First-principles data

## LaScSe2 (R-3m, No. 166)
r2SCAN results
elastic constant (C11): 124 GPa
elastic constant (C12): 38.4 GPa
elastic constant (C13): 70.6 GPa
elastic constant (C33): 106 GPa
elastic constant (C44): 62.4 GPa
elastic constant (C14): 26.9 GPa

## Au2HfTe3 (C2/m, No. 12)
r²SCAN+rVV10 results
elastic constant (C46): 1.1 GPa

## Ca3PdPt2 (Cmmm, No. 65)
r2SCAN results
elastic constant (C44): 34.9 GPa
elastic constant (C55): 34.7 GPa
elastic constant (C66): 15.7 GPa

## Fe2Ni2Pd3 (C2/m, No. 12)
r2SCAN results
elastic constant (C44): 84.3 GPa
elastic constant (C55): 55.5 GPa
elastic constant (C66): 102 GPa
elastic constant (C15): -19.9 GPa
elastic constant (C25): 6.5 GPa
elastic constant (C35): 34.9 GPa

## As4Ni3PdZr3 (Pm, No. 6)
r2SCAN results
elastic constant (C11): 202 GPa
elastic constant (C12): 97.9 GPa
elastic constant (C13): 95.9 GPa
elastic constant (C22): 219 GPa
elastic constant (C23): 106 GPa
elastic constant (C33): 241 GPa

## NiIrGa (C2/m)
r2SCAN results
elastic constant (C44): 119 GPa
elastic constant (C55): 63.4 GPa
elastic constant (C66): 114 GPa
elastic constant (C15): 31.7 GPa
elastic constant (C25): -12.0 GPa
elastic constant (C35): -22.6 GPa

## Ag4Ca3Ga2 (C2/m, No. 12)
r2SCAN results
elastic constant (C44): 18.2 GPa
elastic constant (C55): 23.0 GPa
elastic constant (C66): 18.3 GPa
elastic constant (C15): -7.6 GPa
elastic constant (C25): -10.9 GPa
elastic constant (C35): -11.0 GPa

## FeGa2S2Se2 (C2, No. 5)
r2SCAN results
elastic constant (C44): 36.8 GPa
elastic constant (C55): 16.8 GPa
elastic constant (C66): 36.1 GPa
elastic constant (C15): 0.6 GPa
elastic constant (C25): -0.9 GPa
elastic constant (C35): 1.6 GPa